First-principles data

According to RPA@r2SCAN, HgS (mercuric sulfide) (space group P63/mmc) (remark: doubtful: it includes the strain energy of another functional's geometry) has an E_form of -0.15 eV atom⁻¹. In the lab, HgS (P3121) shows a formation enthalpy of -58.16 kJ/mol (298 K, red form).
At the PBEsol level, Fr2Sb3 (space group Fmmm) shows an E_form of -0.30 eV atom⁻¹.
At the r²SCAN level, LiTlO (space group C2/m) (remark: doubtful: it includes the strain energy of another functional's geometry) shows an E_form of -1.25 eV atom⁻¹.
At the HSE06 level, Pd2Se3 (space group R-3m) (remark: doubtful: it includes the strain energy of another functional's geometry) shows an E_form of -0.25 eV atom⁻¹.
According to LDA, Cs2PbCl4 (space group C2/m) (remark: doubtful: it includes the strain energy of another functional's geometry) has an E_form of -1.82 eV atom⁻¹.
At the r²SCAN level, CeBiTe (space group P4/nmm) shows an E_form of -1.26 eV atom⁻¹.
According to SevenNet-l3i5 (machine-learned potential), Ag2GeS3 (space group Cc) has an E_form of -0.22 eV atom⁻¹. Measurements on Ag2GeS3 (Cmc21) find a formation enthalpy of -198 kJ/mol (298 K, EMF).
At the HSE06 level, Mg2AgAlTe4 (space group I-42m) shows an E_form of -0.76 eV atom⁻¹.
At the PET-OMat-S (machine-learned potential) level, NbPt4SSe9 (space group P3m1) (remark: doubtful: it includes the strain energy of another functional's geometry) shows an E_form of -0.47 eV atom⁻¹.
According to LDA, SrB2PbSe6 (space group R-3) (remark: doubtful: it includes the strain energy of another functional's geometry) has an E_form of -0.34 eV atom⁻¹.
According to PBEsol, BiAgSe2 (space group P-421m) has an E_form of -0.22 eV atom⁻¹. Measurements on BiAgSe2 (P-3m1) find a formation enthalpy of -94.1 kJ/mol (298 K, EMF).
According to r²SCAN, BeHgGe2As4 (space group P1) has an E_form of -0.07 eV atom⁻¹.
At the PBEsol level, TaCo4Cu (space group F-43m) shows an E_form of -0.10 eV atom⁻¹.
At the PET-MAD-S 1.6 (machine-learned potential) level, Sc3InGa2Al4P10 (space group C2) shows an E_form of -0.76 eV atom⁻¹.
According to PBEsol, Hg6S5Se (space group C222) has an E_form of -0.20 eV atom⁻¹.
At the rSCAN level, Ti6IrPd (space group Pm-3) (remark: doubtful: it includes the strain energy of another functional's geometry) shows an E_form of -0.48 eV atom⁻¹.
According to SevenNet-l3i5 (machine-learned potential), Ti2GaC (space group R3m) has an E_form of -0.78 eV atom⁻¹.
At the HSE06 level, In8N3As4Sb (space group P3m1) (remark: doubtful: it includes the strain energy of another functional's geometry) shows an E_form of 0.08 eV atom⁻¹.
According to r²SCAN, V3NbHf2N6 (space group P3m1) has an E_form of -1.42 eV atom⁻¹.
According to r²SCAN, Sc5Co (space group C2/m) has an E_form of -0.07 eV atom⁻¹.
At the r²SCAN level, MgSn5S6 (space group C2/m) shows an E_form of -0.58 eV atom⁻¹.
According to PBEsol, Mg3V2O8 (magnesium orthovanadate) (space group Cmce) has an E_form of -2.69 eV atom⁻¹.
According to r²SCAN, W2AlInSe8 (space group Cm) has an E_form of -0.45 eV atom⁻¹.
At the r²SCAN level, Cs2LiInCl6 (space group Fm-3m) shows an E_form of -1.95 eV atom⁻¹.